Computed values

| Formula | System | Method | Remark | Result |
|---|---|---|---|---|
| NH₂/NH-terminated amorphous Si₃N₄ (4.3 NH₂/nm², 4.3 NH/nm²) | reaction N-H* + HfCl4 → N-HfCl3* + HCl at a full inhibitor layer of 1,2,4-triazole (bound by triazole + NH2* → C2H2N3* + NH3; 3.4 per nm²), less one molecule per cell,, 1.16 nm² cell | r2SCAN+rVV10 | not checked against measurements; an unconfirmed saddle; its edge-sharing tetrahedra may be unusually reactive; one patch of a glass that a learned potential made; the slab has a lower form | transition-state energy (relative to the separated reactants) 0.33 eV; activation barrier (from the adsorbed state) 2.40 eV; shift of the transition-state energy by the inhibitor (inhibited less uninhibited surface, each at its best site) 1.62 eV |
| W (110), bare | reaction Mo(CO)6 → Mo(CO)5* + CO* at a full inhibitor layer of octylphosphonic acid (bound by OctPO3H2 → PC8H18O3* + ½ H2; 5.4 per nm²), 1.48 nm² cell | rev-vdW-DF2//r2SCAN+rVV10 | not checked against measurements; from a constrained structure, not a true saddle; the inhibitors move aside, over an unknown barrier | transition-state energy (relative to the separated reactants) 8.82 eV; activation barrier (from the adsorbed state) 9.30 eV; shift of the transition-state energy by the inhibitor (inhibited less uninhibited surface, each at its best site) 13.67 eV |
| SiOCH, modeled as methylated amorphous SiO₂ with 2.8 Si-CH₃ and 1.4 OH per nm² | reaction O-[C4H12NSi]* + Ru(EtCp)(dmpd) → O-Ru(EtCp)* + [C4H12NSi]dmpd (Ru(EtCp)(dmpd) = (2,4-dimethylpentadienyl)(ethylcyclopentadienyl)ruthenium) at a full inhibitor layer of bis(dimethylamino)dimethylsilane (bound by SiMe2(NMe2)2 + H* → SiC4H12N* + C2H7N; 0.7 per nm²), 1.45 nm² cell | ωB97M-V//r2SCAN+rVV10 | not checked against measurements; a higher saddle may lie on the way; one patch of a glass that a learned potential made; the slab may have a lower form | transition-state energy (relative to the separated reactants) 2.59 eV; activation barrier (from the adsorbed state) 3.44 eV |
| non-crystalline Al₂O₃ | reaction Al-O + HF → Al-F + H-O of one molecule with one Al-O bond, lowest found in a search over such bonds | r2SCAN on r2SCAN+rVV10 geometries | barely checked against measurements; a learned potential made the glass; probably about 0.2 eV too low, to judge by coupled cluster on molecules; the search is unsure in glasses with a metal; the molecule may have easier ways to react | transition-state energy (relative to the free gas and the empty glass) -0.38 eV |
| amorphous HfO₂ film surface with an areal OH density of 6.7/nm² | reaction [C2H5O]* + HfCl4 → Cl* + [C2H5O]HfCl3 at a full inhibitor layer of ethanol (bound by EtOH + OH* → C2H5O* + H2O; 5.9 per nm²), 1.19 nm² cell | HSE06-D3(BJ)//r2SCAN+rVV10 | not checked against measurements; from a constrained structure, not a true saddle; one patch of a glass that a learned potential made; the top may be a constrained point on the way into the layer | transition-state energy (relative to the separated reactants) -0.29 eV |
| bare C54-TiSi2(001) | reaction Ru(cymene)(chd) → Ru(chd)* + cymene* (Ru(cymene)(chd) = (1,3-cyclohexadiene)(p-cymene)ruthenium), 1.57 nm² cell | rev-vdW-DF2//r2SCAN+rVV10 | r2SCAN+rVV10 missed its lab check on barriers; a higher saddle may lie on the way; a lower path may exist; its electronic state is in doubt; other bonds change too; the saddle covers only part of the step; the saddle may be that of another motion; the slab has a lower form | transition-state energy (relative to the separated reactants) -2.07 eV |
| Ru (0001), bare | reaction Hf(NEtMe)4 → Hf(NEtMe)3* + NEtMe* (Hf(NEtMe)4 = tetrakis(ethylmethylamido)hafnium) at a full inhibitor layer of pyridine (bound by pyridine → pyridine*; 2.5 per nm²), 1.57 nm² cell | optB88-vdW//r2SCAN+rVV10 | not checked against measurements; an unconfirmed saddle; the inhibitors move aside, over an unknown barrier | transition-state energy (relative to the separated reactants) 0.07 eV; activation barrier (from the adsorbed state) 0.82 eV; shift of the transition-state energy by the inhibitor (inhibited less uninhibited surface, each at its best site) 2.39 eV |
| hydroxylated ZrO₂(1̄11) in the monoclinic phase, with 4.5 bridging OH/nm² | reaction [C4H10O3P]H* + Ru(EtCp)2 → [C4H10O3P]Ru(EtCp)* + EtCpH (Ru(EtCp)2 = bis(ethylcyclopentadienyl)ruthenium) at a full inhibitor layer of butylphosphonic acid (bound by BuPO3H2 + OH* → PC4H10O3* + H2O; 4.5 per nm²), 1.33 nm² cell | rev-vdW-DF2//r2SCAN+rVV10 | not checked against measurements; the reference layer relaxed to a lower form | transition-state energy (relative to the separated reactants) 2.50 eV; activation barrier (from the adsorbed state) 3.20 eV; reaction energy (from the separated reactants to the adsorbed products) 1.61 eV; reaction energy (from the separated reactants to the separated products) 2.63 eV |